First-principles data

compound	space group	method	result
TlKO2	#166	the study of doping limits (r2SCAN, against HSE06's band edges)	p-type doping limit above the VBM 0.93 eV; EC − EF at the n-type doping limit -0.92 eV
GeSi4Cl2	#164	the study of doping limits (r2SCAN+rVV10, against HSE06's band edges)	p-type doping limit above the VBM -1.00 eV; EC − EF at the n-type doping limit -0.31 eV
Al3ZnCu2PS5	#81	the study of doping limits (r2SCAN, against HSE06's band edges)	p-type doping limit above the VBM 1.05 eV; EC − EF at the n-type doping limit 1.05 eV; lesser of the p-type doping limit above EV and the n-type doping limit below EC 1.05 eV
NaGeS2	#2	the study of doping limits (r2SCAN, against HSE06's band edges)	p-type doping limit above the VBM 0.86 eV
NaMoSeS	P-1	the study of doping limits (r2SCAN+rVV10, against HSE06's band edges)	p-type doping limit above the VBM -0.88 eV; EC − EF at the n-type doping limit 0.88 eV
Bi3SbO8	#2	the study of doping limits (r2SCAN, against HSE06's band edges)	p-type doping limit above the VBM 0.74 eV; EC − EF at the n-type doping limit 0.22 eV
AlIn12P13	#146	the study of doping limits (r2SCAN, against HSE06's band edges)	p-type doping limit above the VBM -0.22 eV; EC − EF at the n-type doping limit -0.79 eV
GaMg2NaTe4	#121	the study of doping limits (r2SCAN+rVV10, against HSE06's band edges)	p-type doping limit above the VBM 0.84 eV; EC − EF at the n-type doping limit 0.94 eV; lesser of the p-type doping limit above EV and the n-type doping limit below EC 0.84 eV
Na2SeS	#164	the study of doping limits (r2SCAN+rVV10, against HSE06's band edges)	p-type doping limit above the VBM -0.57 eV
anti-K2NiF4-type Ca4Sb2O	-	the study of doping limits (r2SCAN+rVV10, against HSE06's band edges)	p-type doping limit above the VBM -0.73 eV; EC − EF at the n-type doping limit -0.63 eV
Sc5CuO8	#216	the study of doping limits (r2SCAN, against HSE06's band edges)	p-type doping limit above the VBM 0.15 eV; EC − EF at the n-type doping limit 2.02 eV
ZnP2	#33	the study of doping limits (r2SCAN+rVV10, against HSE06's band edges)	p-type doping limit above the VBM -0.27 eV; EC − EF at the n-type doping limit -0.41 eV; larger of the n-type and p-type doping limits -0.27 eV
HfCuNaSe3	#62	the study of doping limits (r2SCAN, against HSE06's band edges)	p-type doping limit above the VBM -0.64 eV; EC − EF at the n-type doping limit 0.31 eV
In2SeS	R3m	the study of doping limits (r2SCAN+rVV10, against HSE06's band edges)	p-type doping limit above the VBM -0.12 eV; EC − EF at the n-type doping limit -0.66 eV
Rb2O	#166	the study of doping limits (r2SCAN+rVV10, against HSE06's band edges)	p-type doping limit above the VBM 0.21 eV; EC − EF at the n-type doping limit -0.83 eV
Al5CuTeS7	#164	the study of doping limits (r2SCAN+rVV10, against HSE06's band edges)	p-type doping limit above the VBM 1.06 eV; EC − EF at the n-type doping limit 0.27 eV; lesser of the p-type doping limit above EV and the n-type doping limit below EC 0.27 eV
TiB2O5	Pbcn	the study of doping limits (r2SCAN, against HSE06's band edges)	p-type doping limit above the VBM 1.53 eV; EC − EF at the n-type doping limit -0.61 eV
KHgF3	Pnma	the study of doping limits (r2SCAN, against HSE06's band edges)	p-type doping limit above the VBM 0.03 eV
Sc2Au3YO6	#193	the study of doping limits (r2SCAN, against HSE06's band edges)	p-type doping limit above the VBM -0.84 eV; EC − EF at the n-type doping limit 1.97 eV
K2AsP2	#69	the study of doping limits (r2SCAN+rVV10, against HSE06's band edges)	p-type doping limit above the VBM -0.62 eV; EC − EF at the n-type doping limit -0.14 eV
Ga8PbSr3S16	#70	the study of doping limits (r2SCAN, against HSE06's band edges)	p-type doping limit above the VBM 0.54 eV; EC − EF at the n-type doping limit 1.02 eV
GaSe	P-3m1	the study of doping limits (r2SCAN+rVV10, against HSE06's band edges)	p-type doping limit above the VBM -1.05 eV; EC − EF at the n-type doping limit -0.17 eV
SnHfO4	#65	the study of doping limits (r2SCAN, against HSE06's band edges)	p-type doping limit above the VBM 0.67 eV; EC − EF at the n-type doping limit -0.45 eV
LiRbSe	#129	the study of doping limits (r2SCAN+rVV10, against HSE06's band edges)	p-type doping limit above the VBM -0.43 eV; EC − EF at the n-type doping limit -0.04 eV
ZnCd2Se3	#44	the study of doping limits (r2SCAN, against HSE06's band edges)	p-type doping limit above the VBM -0.25 eV; EC − EF at the n-type doping limit -0.73 eV
Cu2TeS3	Cc	the study of doping limits (r2SCAN+rVV10, against HSE06's band edges)	p-type doping limit above the VBM -0.02 eV; EC − EF at the n-type doping limit 0.80 eV
GaCsS2-mC64	-	the study of doping limits (r2SCAN, against HSE06's band edges)	p-type doping limit above the VBM 0.10 eV; EC − EF at the n-type doping limit 0.34 eV
rock-salt CdS	-	the study of doping limits (r2SCAN+rVV10, against HSE06's band edges)	p-type doping limit above the VBM 0.02 eV; EC − EF at the n-type doping limit -0.90 eV
B2AsP	#122	the study of doping limits (r2SCAN, against HSE06's band edges)	p-type doping limit above the VBM -0.95 eV; EC − EF at the n-type doping limit -0.34 eV
LiCs2Ge3As	#160	the study of doping limits (r2SCAN, against HSE06's band edges)	p-type doping limit above the VBM 0.40 eV; EC − EF at the n-type doping limit 0.46 eV; lesser of the p-type doping limit above EV and the n-type doping limit below EC 0.40 eV
SnIrNb	#216	the study of doping limits (r2SCAN, against HSE06's band edges)	p-type doping limit above the VBM -0.03 eV; EC − EF at the n-type doping limit -0.43 eV
BaHfSe3	Pnma	the study of doping limits (r2SCAN+rVV10, against HSE06's band edges)	p-type doping limit above the VBM -0.71 eV; EC − EF at the n-type doping limit -0.91 eV